First-principles data

According to r2SCAN, gallium arsenide (F-43m) (in shear on (111) along [-1-12], other stresses relaxed) has a strain along the plane normal under 1.4% shear of 0.0 %, a strain along the plane normal under 3.5% shear of 0.0 %, a strain along the plane normal under 7% shear of 0.1 %, a strain along the plane normal under 10.5% shear of 0.3 %, a strain along the plane normal under 14% shear of 0.7 % and a strain along the plane normal under 17.5% shear of 1.1 %.
According to ωB97X-D3(BJ), the gas-phase oxidative addition Rh(acac) + HI → RhH(acac)I (acac: acetylacetonate) has a reacting I-H bond distance in reactant 2 of 1.61 Å, an I–H Mayer bond order in the second reactant (reacting bond) of 0.99 and a Hirshfeld charge on I in the second reactant of -0.06 e.
According to r2SCAN, a Si dangling bond with two Ge back bonds and one O back bond near the interface between a HfO2/SiO2 stack and Si0.75Ge0.25(001) strained to the Si lattice constant (0.4 Å into the Si0.75Ge0.25 from interface 4, the lower (001) face of Si0.75Ge0.25 against SiO2) (remark: one site in one model; one charge is only metastable; the same calculation in HSE06 failed its lab check on Si and SiC) has a +1/0 trap level above the Si0.75Ge0.25 valence band edge of -0.28 eV.
At the r2SCAN+rVV10 level, a freestanding (101)-oriented tetragonal HfO2 (P42/nmc) thin film with a thickness of 5 cation layers (indexed on a 3.6 × 3.6 × 5.2 Å cell, with 1 HCl taken up on each face per 45 Å² cell) (remark: not checked against measurements; sensitive to the arrangement of H) shows an abs. face-to-face vacuum-level offset of 0.00 eV and a shift in bulk-based ionization potential from the bare-slab value (averaged over both surfaces) of 0.45 eV.
At the transition-state theory on optB88-vdW//r2SCAN+rVV10 level, MoO2Cl2 adsorbed on clean Mo(110) (1.12 nm² cell, gas at 10 Pa) (remark: not checked against measurements; a structure isn't fully relaxed; the adsorbed molecule has a nearly broken bond) shows a log10 of the equilibrium site occupancy (fraction of sites) by the intact molecule at 250 °C, neglecting reactions of 0.0.
At the LDA level, Hf0.5Zr0.5O2 (polar orthorhombic, No. 29) doped with Y on 6.25% of cation sites and F on 3.12% of anion sites (stress-free, one quasi-random Hf15Zr15Y2O62F2 cell, lowest unconstrained path found for polarization reversal in 32 formula units) (remark: not checked against measurements) shows a transition-state energy for polarization switching, relative to the initial polar state of 47.1 meV per formula unit.
At the LAK on r2SCAN geometries level, an O atom (bonded to 1 In, 1 Ga and 1 Zn; 3.12 Å from the defect) at an O vacancy (charge 0; the missing O was bonded to 1 In and 3 Zn; nearest metals In at 1.6 Å, Zn at 1.8 Å, Zn at 2.2 Å, Zn at 2.6 Å and In at 3.2 Å) in amorphous InGaZnO4 (remark: such values missed their lab check; a learned potential made the glass) shows a C_Q(¹⁷O) of 4.35 MHz.
At the LDA + Kubo-Greenwood on PBEsol geometries level, randomly distributed substitutional Mo on Al sites in MoAl5 (R-3c) (6.2 per 100 lattice sites, or 8% of the Al sites, atoms at rest, averaged over directions) (remark: not checked against measurements; the true value may be far higher, owing to localization) shows a residual resistivity ρ0 of 300 μΩ·cm and a ρ_res/c (c = defect concentration) of 48 μΩ cm per % of sites.